Compound	Symmetry	Case	Method	Length of the most stretched In–P bond at 17.5% shear strain [Å]	Length of the most stretched In–P bond at 21% shear strain [Å]	Length of the most stretched In–P bond at 24.5% shear strain [Å]	Length of the most stretched In–P bond at 28% shear strain [Å]	Length of the most stretched In–P bond at 31.5% shear strain [Å]	Length of the most stretched In–P bond at 33.2% shear strain [Å]
InP	F-43m	ordered alloy with N on 1 of 8 P sites, neutral In8P7N cell of symmetry F-43m, in shear on (111) along [11-2], other stresses relaxed	r²SCAN	2.635	2.652	2.670	2.692	2.715	2.729